optB88-vdW//rev-vdW-DF2 gives the reaction RuO3* → RuO2* + O* on Ru(0001) precovered with 7.9 CO per nm² (1.02 nm² cell) (remark: the same calculation in rev-vdW-DF2 missed its lab check on clean surfaces' barriers; the top lies below the separated reactants or products) an activation barrier relative to the adsorbed reactant of -0.01 eV, a reverse E_a relative to isolated adsorbed products of 0.82 eV and a transition-state energy relative to that on the clean surface, both referenced to the gas phase of 0.76 eV.

r²SCAN+rVV10//rev-vdW-DF2 gives Mo(CH3)Cl2(ads) → MoCl2(ads) + CH3(ads) on Mo(110) (remark: the same calculation in rev-vdW-DF2 missed its lab check) an activation barrier relative to the adsorbed reactant of 0.04 eV.